Computed values

* TaW2Si6 (space group C2/m), vanadium at the Ta position, 1 out of 5: GGA-PBEsol substitution energy -0.01 eV
* PdAuIn8 (space group C222): WC density of states within about 0.4 eV of the Fermi level 0.462 states/eV per atom
* GaAl2PAs2(11-20) slab (space group P3m1), 7.9 Å slab: r2SCAN+D3(BJ) electron affinity 4.19 eV
* TaReSi4 (space group C2/m): PET-MAD-S 1.6 (machine-learned potential) bulk modulus 177 GPa
* α-quartz SiO2 (space group P3121), N substituting for O, 5.56% N: optB88-vdW net spin moment of the cell 1 μB, largest spin moment on one atom 0.540 μB
* Pb2STe (space group R-3m): GGA-PBE volume 30.9 Å³/atom
* mixed-valence perovskite CsAuCl3, O_{i}^{0} center, simulation box of 30 atoms: GGA-PBE computed widest gap near the Fermi level 1.090 eV, computed gap between filled and empty levels 0.331 eV
* t-ZrO2(101) slab, 8.8 Å slab: r²SCAN computed smallest direct gap 4.329 eV [expt.: ZrO2 (tetragonal, P42/nmc): smallest direct gap = 5.87 eV (film, nanostructure, 5 nm layers in Al2O3 nanolaminate, Al2O3 absorption subtracted, optical transmission and reflection)]